[r2SCAN+rVV10] freestanding (100)-oriented HfO2 thin film 6 cation layers thick, cut from the ferroelectric orthorhombic Pca2_1 phase, bulk P along [001], H2O surface density of 3 per 25 Å² on each of the two faces (remark: not checked against measurements): tensile surface stress along the 5.01 Å in-plane lattice vector (compression negative) = -0.17 N/m, surface stress σ_s perpendicular to the 5.01 Å cell vector (negative if compressive) = -2.03 N/m, absolute shear surface stress along the 5.01 Å lattice vector = 0.35 N/m